First-principles data

1. Ti4ZnGe7 (I-4m2), (118) surface: LDA surface energy 1.6 J/m2
2. Ga2GeSiSb2 (No. 156): r2SCAN+rVV10 net magnetic moment 0.0 μB/atom
3. Ti3MoIr (Cmcm), (010) surface: r2SCAN surface energy 1.8 J/m2
4. LuSb24As7S48 (No. 8): r2SCAN+D4 bulk modulus 25 GPa